formula	method	closest Cl(ads)–Mo(surf) contact [Å]	closest B(ads)–Mo(surf) contact [Å]	maximum Cl-B bond length within the adsorbate [Å]
BCl3 adsorbate on Mo(110)	rev-vdW-DF2	2.54	2.36	1.90